We ran r2SCAN+rVV10//rev-vdW-DF2 on the reaction CH3OH* → CH2OH* + H* on Rh(100) (remark: not checked against measurements) and found that its energy change of the surface reaction, each species adsorbed on its own is -0.34 eV. When NH3* + I* → NH2* + HI* on Al-terminated NiAl(100) is calculated with rev-vdW-DF2 (remark: not checked against measurements), the energy change of the surface reaction, each species adsorbed on its own is 1.44 eV. We ran RPBE//rev-vdW-DF2 on the surface reaction MoF5_ads → MoF4_ads + F_ads on tetragonal MoSi2(110) terminated by both Mo and Si atoms (remark: this method puts whole depositions too far uphill) and found that its energy change of the surface reaction, each species adsorbed on its own is -0.63 eV. We ran rev-vdW-DF2//r2SCAN+rVV10 on the reaction H* + H* → H2(g) (recombinative desorption) at two bonded surface atoms (Ga-H and N-H) on otherwise adsorbate-free GaAs(110) surface (A = 1.35 nm² per surface cell) (remark: not checked against measurements) and found that its reaction energy ΔE_r to the isolated products is 1.02 eV, its E_rxn, adsorbed final state, no desorption is 0.96 eV and its desorption energy of the gaseous product is 0.06 eV. We ran optB88-vdW//rev-vdW-DF2 on Ta(CH3O)5* + H* → Ta(CH3O)4* + CH3OH* on the N-terminated ε-TaN(10-11) surface (remark: this method puts whole depositions too far uphill) and found that its energy change of the surface reaction, each species adsorbed on its own is 0.51 eV. When the reaction Mo(NH3)I3* → Mo(NH2)I3* + H* on Mo/N-terminated β-Mo2N(001) is calculated with r2SCAN+rVV10//rev-vdW-DF2 (remark: this method puts whole depositions too far uphill; may include the slab's own magnetism; close to its periodic image, so may depend on the cell's size; the program warned about an electronic state), the energy change of the surface reaction, each species adsorbed on its own is -1.21 eV. We ran r2SCAN+rVV10 on the reaction Zn-O-H* + InMe3 → Zn-O-InMe2* + CH4 (next cycle's ligand exchange; following O-H* + ZnMe2 → O-ZnMe* + CH4 and then O-ZnMe* + H2O → O-Zn(OH)* + CH4; the grafted Zn is bonded to one O and one OH of the surface) on α-cristobalite SiO2(101) slab with 4.9 single Si–OH groups per square nanometer of surface (in-plane supercell area of 1.63 nm²) (remark: not checked against measurements; other bonds change too) and found that its energy of reaction ΔE_r (reactants and products both separated) is -1.72 eV, its pre-desorption reaction energy E_rxn (vs. separated reactants) is -1.85 eV and its desorption energy of the gas-phase product is 0.13 eV. When SiH2Cl2* → SiHCl2* + H* on Ni/Si-terminated NiSi(111) with 0.6 iPr-dad per nm² (1.54 nm² cell, iPr-dad: 1,4-diisopropyl-1,4-diazabutadiene) is calculated with rev-vdW-DF2 (remark: not checked against measurements), the energy change of the surface reaction, each species adsorbed on its own is -1.36 eV. When CHCCHCC* dissociation into CHCCHC* and C* on Ir(100) is calculated with rev-vdW-DF2 (remark: not checked against measurements), the energy change of the surface reaction, each species adsorbed on its own is -0.63 eV. We ran RPBE//rev-vdW-DF2 on the reaction Ru(chd)(CO)3* → Ru(chd)(CO)2* + CO* on Ru(10-15) (chd: 1,3-cyclohexadiene) (remark: this method puts whole depositions too far uphill) and found that its energy change of the surface reaction, each species adsorbed on its own is -0.93 eV. We ran optB88-vdW//rev-vdW-DF2 on the reaction Si(CH3)(N(C(CH3)(NCH3))(CH3))* → SiN(C(CH3)(NCH3))(CH3)* + CH3* on Ni(111) (remark: not checked against measurements) and found that its energy change of the surface reaction, each species adsorbed on its own is 0.48 eV. We ran r2SCAN+rVV10 on the reaction Ga-O + CH3OH → Ga-OCH3 + H-O of one molecule with one Ga-O bond in amorphous InGaZnO4 network (arithmetic mean across 3 typical bonds) (remark: this method missed its lab check on reaction energies; a learned potential made the glass; the search is unsure in glasses with a metal; many such bonds gave no path; at some sites the attacked bond doesn't fully break; at some sites it includes a lasting rearrangement of the glass) and found that its ΔE_rxn (vs. free molecule + empty glass, negative = favourable) is 1.68 eV.